First-principles data

formula, space group, case, functional, remark, result
MoNb, "Cmm2, #35", -, r2SCAN, -, lattice constant a 3.213 Å; unit-cell parameter b 4.594 Å; lattice constant c 13.58 Å
Pt2Mo-type Ni₂V, -, "(110) slab, thickness t = 6.1 Å", PBEsol, -, γ_surf 2.6 J m-2
Ga₃AsSb₂, "Cmc2₁, #36", "(110) slab, thickness t = 12.4 Å", r2SCAN, doubtful: it includes the strain energy of another functional's geometry, γ_surf 0.5 J m-2
RuLaSr₂O₆, "R-3, #148", -, r2SCAN, not the ground state, highest spin moment of any atom 1.635 μB
GaSe, -, sheet, PBEsol, -, CBM depth below vacuum 3.8 eV
Na2LaLuS4, C2/m, -, PBE, -, volume 24 Å3/atom
B20 CoSi, -, "Bᵢ⁰, cell size N_atoms = 32", PBEsol, doubtful, total magnetic moment per cell 0.386 μB; highest spin moment of any atom 0.052 μB
ordered NbAs₀.₇₅P₀.₂₅, "C2, #5", -, PBEsol, -, volumetric mass density 7.779 g cm⁻³; average nearest-neighbor distance ⟨dNN⟩ 2.565 Å; lattice constant a 4.823 Å; unit-cell parameter b 11.51 Å; lattice constant c 4.823 Å; interaxial angle β in the conventional cell 90.32 degrees